Calculated properties

We ran GW (G0W0@PBE) on monoclinic NaOH [P2₁/m] (+2.25% (010) biaxial strain, out-of-plane dimension fixed) and found that its theoretical VBM–CBM gap is 5.71 eV.

When Cs1 Mo2 O8 V1 [P-3m1] (under 8 GPa) is calculated with HSE03, the theoretical VBM–CBM gap is 0.00 eV.

When As1 Ba1 Ca1 Lu1 O6 [P4₂/mmc] is calculated with HSE06@PBE, the theoretical VBM–CBM gap is 4.87 eV.

We ran GW (G0W0@PBE) on rutile SnO₂ and found that its theoretical VBM–CBM gap is 2.02 eV. As measured, it has a band gap of 3.6 eV (tetragonal).

We ran PBE0@PBE on ordered W₀.₅Mo₀.₅O₃ [Pm] (+2.4% uniaxial deformation along [010]) and found that its theoretical VBM–CBM gap is 3.46 eV.

When AgMg2GaSe4 [Pmn21] (+3.6% biaxial strain in the (010) plane, other dimensions held) is calculated with HSE06@PBE, the theoretical VBM–CBM gap is 2.18 eV.

When a 2D sheet of Ga1 Se1 is calculated with DFT (PBEsol), the theoretical VBM–CBM gap is 1.75 eV.

When Mo2 S2 Se1 Te1 [P3m1] (+1% uniaxial deformation along [11-20]) is calculated with GLLB-SC, the theoretical VBM–CBM gap is 0.28 eV.

When Co2OS [P-4m2] (spins ferromagnetic) is calculated with PBE+U, the theoretical VBM–CBM gap is 0.00 eV.

We ran DFT (PBEsol) on KRbMn2F6 [Fm-3m] (+1.5% biaxial strain in the (001) plane) and found that its theoretical VBM–CBM gap is 2.59 eV.

When Cd1 Te1 (-3% (001) biaxial strain) is calculated with GW (G0W0@LDA), the theoretical VBM–CBM gap is 1.37 eV. In the lab, unstrained Cd1 Te1 (F-43m) shows a band gap of 1.45 eV (298 K).

When O3 Si1 Zn1 [Ibam] (+0.5% uniaxial deformation along [010]) is calculated with HSE06@PBE, the theoretical VBM–CBM gap is 5.41 eV.